Simulation summary

## Bi<sub>6</sub>MgO<sub>16</sub>S<sub>2</sub> (space group No. 5)
r2SCAN shifted to the HSE06 gap results
refractive index at long wavelengths: 2.04
electronic permittivity: 4.17
refractive index at 589 nm: 2.09
birefringence at long wavelengths: 0.107
birefringence at 589 nm: 0.120
Abbe number: 29

## CuPtSc (space group No. 63)
r²SCAN results
unscreened plasma energy of free electrons: 4.71 eV
least unscreened plasma energy over polarisations: 4.20 eV
lowest plasmon: 12.81 eV
plasmonic quality −ε1/ε2 at 633 nm: 0.15
sunlight absorbed by an opaque piece: 36 %
daylight through a 10 nm film: 29 %

## Na2Ag2MnCl6 (space group C2/m)
HSE results
calculated least direct gap: 4.30 eV

## CsCmS<sub>4</sub> (space group No. 125)
r2SCAN+rVV10 results
mean Bader charge (Cs): 0.81 e
mean Bader charge (Cm): 1.83 e
mean Bader charge (S): -0.66 e

## InBiNa<sub>2</sub>Se<sub>4</sub> (space group No. 10)
r2SCAN+rVV10 results
hole mass (along b): 0.47 m_e
hole mass (at 5° from the normal to the bc plane): 0.72 m_e
hole mass (at 5° from c): 3.3 m_e

## Sr<sub>8</sub>As<sub>5</sub>Br (space group No. 82)
r2SCAN+rVV10 results
calculated band gap: 1.67 eV

## Gd<sub>4</sub>Si<sub>3</sub>S<sub>12</sub> (space group No. 161)
r²SCAN results
nearest neighbours (Si–S): 2.11 Å
nearest neighbours (Gd–S): 2.79 Å

## RhLiKCl<sub>6</sub> (space group No. 149)
r2SCAN+rVV10 results
site moments (Rh): 0.53 μB
site moments (Cl): 0.05 μB